r²SCAN run on wurtzite GaN with 8.33% Ca and 8.33% Si on the cation sublattice, unstressed, one Ga40Ca4Si4N48 SQS, +P to −P along the lowest unconstrained path located, 48 f.u. switched (remark: not checked against measurements) finished: polarization reversal barrier = 91.3 meV per formula unit
PBEsol run on polar orthorhombic (Pca21) ZrO2 with Ti on 3.12% of the cation sites, stress-free, one quasi-random Zr31TiO64 cell, uniform polarization reversal with oxygen crossing the cation planes, through Pbcm (remark: not checked against measurements) finished: polarization reversal barrier = 128.0 meV per formula unit, energy of the switched state referenced to the as-built state, dopants staying on the same sites = 0.1 meV per formula unit, c-axis spontaneous polarization, half the polarization change on switching = 66.9 μC/cm²
PBEsol run on polar orthorhombic HfO2 (space group Pca2_1) with 12.5% of the cations replaced by Al and 12.5% by Nb, unstressed, one Hf24Al4Nb4O64 SQS, +P to −P along the lowest unconstrained path located, 32 f.u. switched (remark: not checked against measurements; the path passes a structure below both polar states; the saddle is unconfirmed) finished: polarization reversal barrier = 17.2 meV per formula unit
r²SCAN run on wurtzite ZnO with Mg on 33.3% of the cation sites, (0001) film at 0% biaxial strain, one quasi-random Zn32Mg16O48 cell, lowest unconstrained path found for polarization reversal in 48 formula units (remark: not checked against measurements) finished: polarization reversal barrier = 55.8 meV per formula unit
r²SCAN run on polar orthorhombic (Pca21) ZrO2 with Mn on 9.38% of the cation sites and compensating vacancies on 4.69% of the O sites, unstressed, one Zr29Mn3O61 SQS, +P to −P along the lowest unconstrained path located, 32 f.u. switched (remark: not checked against measurements; a more distorted form of the stress-free polar phase is lower; its saddle is one of uniform reversal) finished: polarization reversal barrier = 12.1 meV per formula unit
r²SCAN+rVV10 run on polar orthorhombic (Pca21) Hf0.5Zr0.5O2 with La on 6.25% of the cation sites and compensating vacancies on 1.56% of the O sites, (001) film at +1% biaxial strain, one quasi-random Hf15Zr15La2O63 cell, uniform polarization reversal with the polar and spacer layers swapping roles (remark: not checked against measurements) finished: polarization reversal barrier = 34.8 meV per formula unit, energy of the switched state referenced to the as-built state, dopants staying on the same sites = 23.5 meV per formula unit, c-axis spontaneous polarization, half the polarization change on switching = 39.8 μC/cm²
r²SCAN run on wurtzite Al0.75Sc0.25N with Gd on 2.08% of the cation sites, stress-free, one quasi-random Al35Sc12GdN48 cell, lowest unconstrained path found for polarization reversal in 48 formula units (remark: not checked against measurements) finished: polarization reversal barrier = 72.5 meV per formula unit
LDA run on polar orthorhombic (Pca21) HfO2 with Ca on 3.12% of the cation sites and compensating vacancies on 1.56% of the O sites, (001) film, ε_xx = ε_yy = +1%, single SQS cell (Hf31CaO63), lowest unconstrained switching pathway found, 32 f.u. switched (remark: not checked against measurements; the path passes a structure below both polar states) finished: polarization reversal barrier = 34.1 meV per formula unit
r²SCAN run on polar orthorhombic (Pca21) ZrO2 with Sr on 3.12% of the cation sites and compensating vacancies on 1.56% of the O sites, (001) epitaxial film, biaxial strain of -3%, alloy modelled by one Zr31SrO63 SQS, spatially uniform switching by oxygen transit through the metal planes, via Pbcm (remark: not checked against measurements) finished: polarization reversal barrier = 105.9 meV per formula unit, energy of the switched state referenced to the as-built state, dopants staying on the same sites = -0.1 meV per formula unit, c-axis spontaneous polarization, half the polarization change on switching = 62.4 μC/cm²
HSE06 on r²SCAN+rVV10 geometries run on w-GaN:Sc with Sc at 16.7% of cation sites, film orientation (0001), biaxial strain +3%, one Ga40Sc8N48 SQS, switching path: uniform, via layered hexagonal (remark: not checked against measurements) finished: polarization reversal barrier = 311.8 meV per formula unit
PBEsol run on polar orthorhombic HfO2 (space group 29) with a cation-site Ti fraction of 9.38%, stress-free, one Hf29Ti3O64 SQS, homogeneous ferroelectric reversal along the tetragonal-mediated path (remark: not checked against measurements; the tetragonal structure is distorted) finished: polarization reversal barrier = 64.1 meV per formula unit, energy of the switched state referenced to the as-built state, dopants staying on the same sites = 2.6 meV per formula unit, c-axis spontaneous polarization, half the polarization change on switching = 53.7 μC/cm²
LDA run on w-AlN:Gd with Gd at 16.7% of cation sites, (0001) film, ε_xx = ε_yy = -1%, single SQS cell (Al40Gd8N48), lowest unconstrained switching pathway found, 48 f.u. switched (remark: not checked against measurements) finished: polarization reversal barrier = 67.9 meV per formula unit
r²SCAN run on polar orthorhombic (Pca21) ZrO2 with Nd on 6.25% of the cation sites and compensating vacancies on 1.56% of the O sites, stress-free, one Zr30Nd2O63 SQS, homogeneous ferroelectric reversal along the tetragonal-mediated path (remark: not checked against measurements) finished: polarization reversal barrier = 39.9 meV per formula unit, energy of the switched state referenced to the as-built state, dopants staying on the same sites = 29.0 meV per formula unit, c-axis spontaneous polarization, half the polarization change on switching = 45.0 μC/cm²
HSE06 on r²SCAN+rVV10 geometries run on polar orthorhombic ZrO2 (space group Pca2_1) with 6.25% of the cations replaced by Ga and 6.25% by Ta, no applied stress, Zr28Ga2Ta2O64 quasirandom supercell (one configuration), homogeneous reversal via polar-spacer layer interchange (remark: not checked against measurements; the band's highest image may be no saddle; may be too low, as this method's own top may lie elsewhere; another path to the same state is lower) finished: polarization reversal barrier = 13.3 meV per formula unit
LDA run on polar orthorhombic Hf0.5Zr0.5O2 (space group Pca2_1) with 6.25% of the cations replaced by Al and 6.25% by Ta, stress-free, one Hf14Zr14Al2Ta2O64 SQS, homogeneous ferroelectric reversal along the tetragonal-mediated path (remark: not checked against measurements; the tetragonal structure is distorted) finished: polarization reversal barrier = 45.5 meV per formula unit, energy of the switched state referenced to the as-built state, dopants staying on the same sites = 3.6 meV per formula unit, c-axis spontaneous polarization, half the polarization change on switching = 52.6 μC/cm²
r²SCAN run on B-doped wurtzite AlN (16.7% of cations replaced), dopants in full columns along [0001], stress: 0, cell: Al40B8N48, polarization reversal path: lowest found without constraints, formula units switched: 48 (remark: not checked against measurements) finished: polarization reversal barrier = 87.0 meV per formula unit